Simulation summary

initially clean monoclinic HfO2(-111) with 0.8 S per nm² substituted for O, recoil ejection of Hf from the surface, kick along the outward normal to the Hf atom, which has 5 Hf-O and 1 Hf-S bonds to the surface and lies 1.13 Å below the highest atom, 1.31 nm² cell at 0 K by HSE06 on r²SCAN geometries (remark: not checked against measurements) → energy cost of removing a neutral hafnium atom with all atomic positions fixed 23.52 eV